Simulation summary

CoAg2Al in No. 156, pressurized to 10 GPa; LDA (VWN) (remark: doubtful); net spin moment 0.16 μB per atom
CrFeNi2 in No. 47, +1.6% biaxial strain in (001), no Poisson relaxation; MEAM (force field); strain energy 7.372 meV/atom; mean in-plane normal stress in the tension-positive convention 6.190 GPa